Computed values

andalusite-type Al2GeO5; HSE06; magnetic moment per atom: 0.00 μB per atom
InGa2AlO6 in C2/c; HSE06; V/N: 11.0 Å^3/atom